{"formula": "Ti8C2N3", "sg": "C2/m, No. 12", "case": "biaxially strained by +1.5% in the (001) plane", "xc": "r2SCAN", "a-axis length [Å]": 10.65, "b lattice parameter [Å]": 6.141, "lattice parameter c [Å]": 5.150, "mass density [g/cm^3]": 4.725, "mean nearest-neighbour distance [Å]": 2.099, "minimum distance from N to its nearest neighbors [Å]": 2.090}